Simulation summary

[PBEsol (partly with r²SCAN force constants) + T-matrix and Boltzmann transport] silicon, substitutional tantalum, charge state +1, off-center Ta, free-carrier scattering neglected (remark: the same calculation in r2SCAN missed its lab check on dopants that give free carriers; rough, as it's largely extrapolated to long waves; from a small supercell, whose images affect the defect strongly): lattice thermal conductivity at 300 K (1e21 defects/cm³) = 12.4 W/(m K)
[r²SCAN+rVV10//rev-vdW-DF2] the reaction MoO2(C2H5)Br* → MoO2Br* + C2H5* on Mo(110) (remark: this method puts whole depositions too far uphill): reaction energy (each species adsorbed separately) = -0.24 eV